* Ni$_2$AuSn in Ama2, P = 4 GPa: DFT-LDA DOS within ~0.2 eV of E$_F$ 0.654 states/eV per atom
* CaAg$_2$ in Imma, +2% equibiaxial strain in (001), other strain components zero: DFT (r2SCAN) DOS within ~0.2 eV of E$_F$ 0.376 states/eV per atom, E$_{strain}$ 6.089 meV per atom, average in-plane stress (tensile positive) 2.061 GPa
* TiPtAl in P6$_3$/mmc: hybrid DFT (HSE06) DOS within ~0.2 eV of E$_F$ 0.384 states/eV per atom
* SnGeAs$_2$ in I-42d: OFR2 DOS within ~0.2 eV of E$_F$ 0.285 states/eV per atom
* Ba$_2$MgCd$_4$Al$_3$ in P-4m2: WC DOS within ~0.2 eV of E$_F$ 0.615 states/eV per atom
* Mg$_3$Pd$_4$Ga$_2$ in P-3m1, +2.4% isotropic strain within the (0001) plane: DFT (PBEsol) DOS within ~0.2 eV of E$_F$ 0.370 states/eV per atom, average in-plane stress (tensile positive) 5.120 GPa
* PdHg$_2$Zn$_2$ in R-3m: DFT (PBEsol) DOS within ~0.2 eV of E$_F$ 0.267 states/eV per atom
* Pd$_7$Sn$_3$ in C2/m, +3% isotropic strain within the (001) plane: hybrid DFT (HSE06) DOS within ~0.2 eV of E$_F$ 0.311 states/eV per atom, E$_{strain}$ 15.57 meV per atom, average in-plane stress (tensile positive) 4.697 GPa
* IrRb$_2$Cl$_2$Br$_4$ in I4/mmm, tetragonal: DFT (PBEsol) DOS within ~0.2 eV of E$_F$ 0.775 states/eV per atom
* Mg$_2$CoZn$_3$ in R-3m: r2SCAN+rVV10 DOS within ~0.2 eV of E$_F$ 0.475 states/eV per atom
* Ti$_5$Nb in P6/mmm: DFT (r2SCAN) DOS within ~0.2 eV of E$_F$ 1.050 states/eV per atom
* LaIr$_2$SnSi in I4mm, using the LaIr$_2$GeSi cell parameters: hybrid DFT (HSE06) DOS within ~0.2 eV of E$_F$ 0.263 states/eV per atom